When La2RuAl [No. 185] is calculated with r2SCAN meta-GGA, the CIELAB lightness is 78, the CIE a* is 0.00, the b* (CIELAB color) is -2 and the chroma in the CIE L*a*b* colour space is 2.

When Pd5Pt2Cu [No. 139] is calculated with r2SCAN meta-GGA, the CIELAB lightness is 88, the CIE a* is 1, the b* (CIELAB color) is 4 and the chroma in the CIE L*a*b* colour space is 4.

When CuCo2Se4 [No. 12] is calculated with r2SCAN meta-GGA, the CIELAB lightness is 79, the CIE a* is -3, the b* (CIELAB color) is 7 and the chroma in the CIE L*a*b* colour space is 8.

When BaZn2In9 [No. 191] is calculated with r2SCAN meta-GGA, the CIELAB lightness is 92, the CIE a* is 0.00, the b* (CIELAB color) is -1 and the chroma in the CIE L*a*b* colour space is 1.